DFT results

HfZrPtS₆ in Cm
functional: optB88-vdW
remark: doubtful
CBM effective mass: 1.73 m_e